Simulation summary

Within LAK on r2SCAN geometries, a Zn atom (bonded to 5 O; 3.82 Å from the defect) at an O vacancy (charge +2; the missing O was bonded to 3 In and 1 Ga; nearest metals In at 2.3 Å, In at 2.3 Å, Ga at 2.5 Å, In at 2.6 Å and In at 3.4 Å) in non-crystalline In–Ga–Zn oxide with [In]:[Ga]:[Zn] = 5:1:3 (remark: such values missed their lab check; a learned potential made the glass) is found to have a ⁶⁷Zn quadrupole coupling constant (C_Q) of -7.4 MHz.
Within HSE06 on r2SCAN geometries, a Zn atom (neighbours O at 1.86, 1.92, 2.08 and 2.09 Å; nearest metal Zn at 2.89 Å; 2.42 Å from the defect) at interstitial H (charge +1; as a hydroxyl; nearest metals Zn at 2.4 Å, Zn at 2.4 Å, Zn at 2.4 Å, Ga at 2.4 Å and In at 2.7 Å) in low-density amorphous InGaZnO₄ (5.53 g/cm³) (remark: such values missed their lab check; a learned potential made the glass) is found to have a ⁶⁷Zn quadrupole coupling constant (C_Q) of -36.9 MHz and an electric field gradient asymmetry parameter of 0.20.